Simulation summary

Task: estimate the r2SCAN result for AmRb2P4O12 [I-4, tetragonal].
Answer: m_e* (∥ ab) 0.49 mₑ and electron effective mass m_e* along the c direction 0.53 mₑ

Task: estimate the r2SCAN result for calcium titanium sulfide [Pnma, orthorhombic].
Answer: effective electron mass in the b direction 0.34 mₑ, m_e* along a 0.48 mₑ and electron effective mass m_e* along the c direction 0.59 mₑ

Task: estimate the r2SCAN result for dilead molybdate [C2/m, monoclinic].
Answer: m_e* (7° from c*) 0.69 mₑ, effective electron mass in the b direction 1.4 mₑ and effective electron mass at 7° to the a direction 1.8 mₑ

Task: estimate the r2SCAN result for CsSnIO6 [P312].
Answer: m_e* (∥ ab) 0.52 mₑ and electron effective mass m_e* along the c direction 0.94 mₑ

Q: What does r2SCAN give for Na3SF [Pnma, orthorhombic]?
A: The m_e* along a is 0.35 mₑ, the electron effective mass m_e* along the c direction is 0.35 mₑ and the effective electron mass in the b direction is 0.36 mₑ.

Task: estimate the r2SCAN+U result for MnTiO4 [P21/c].
Answer: m_e* (6° from c*) 1.5 mₑ, effective electron mass in the b direction 2.1 mₑ and effective electron mass at 6° to the a direction 3.7 mₑ

Task: estimate the r2SCAN result for Ba2LaTaO6 (barium lanthanum tantalum oxide) [C2/m, monoclinic].
Answer: effective electron mass in the b direction 0.51 mₑ, m_e* (2° from [001]) 0.60 mₑ and effective electron mass at 2° to the a* axis 16 mₑ

Q: What does r2SCAN+rVV10 give for C8F8 [I4_1/a, tetragonal]?
A: The m_e* (∥ ab) is 26 mₑ and the electron effective mass m_e* along the c direction is 30 mₑ.